Computed values

crystal, system, method, remark, result
an O vacancy near the interface of amorphous Al2O3 on amorphous InGaZn4O7, "3.9 Å into the amorphous Al2O3 from interface 2, at a site bonded to 4 Al, Fermi level at the VBM of amorphous InGaZn4O7, against O2 molecules", DFT (r2SCAN), one site in one model; not checked against measurements, defect formation energy in charge state +1 3.89 eV
"indium gallium oxide (amorphous, 3 In per 1 Ga)", "O atom (neighbours Ga at 1.80 Å (which has 4 O), In at 2.16 Å (6 O), In at 2.18 Å (5 O); 2.98 Å from the defect) at an O vacancy (charge +2; the missing O was bonded to 2 In and 1 Ga; nearest metals In at 2.5 Å, In at 2.6 Å, Ga at 2.9 Å, Ga at 3.1 Å and In at 3.5 Å)", DFT (r2SCAN), such values missed their lab check; a learned potential made the glass, ¹⁷O C_Q 4.83 MHz; η (EFG) 0.67
the gas-phase reaction SeH(iBu) → SeH2 + Me2C=CH2, -, ωB97M-V//PBE0-D3(BJ), not checked against measurements, "enthalpy of activation at 298 K (one step) 272.7 kJ/mol; one-step free-energy barrier, ΔG‡, at T = 298 K and p = 1 bar 268 kJ/mol; one-step free-energy barrier, ΔG‡, at T = 500 K and p = 1 bar 265 kJ/mol; one-step free-energy barrier, ΔG‡, at T = 700 K and p = 1 bar 262 kJ/mol"
polar o-ZrO2 with 6.25% of the cations replaced by Lu and 1.56% of the O sites left vacant as compensation, "at zero stress, single quasirandom Zr30Lu2O63 supercell without domain walls, tensor axes: 1 long axis, 3 along P (P = 0 in fluorite)", hybrid DFT (HSE06), not checked against measurements, piezoelectric coefficient e33 -1.16 C/m2; piezoelectric coefficient e31 -1.58 C/m2; piezoelectric coefficient e32 -1.59 C/m2; piezoelectric coefficient e15 -0.24 C/m2; piezoelectric coefficient e24 0.63 C/m2